{"compound": "HgSn4Se8", "space_group": "R-3m, no. 166", "method": "r2SCAN+rVV10", "density of electronic states at ε_F [per eV per atom]": 0.24}
{"compound": "Sc6MgMn2", "space_group": "Immm", "method": "DFT-r2SCAN", "mean Bader effective charge Q_B of Sc [e]": 0.97, "mean Bader effective charge Q_B of Mg [e]": -0.89, "mean Bader effective charge Q_B of Mn [e]": -2.46}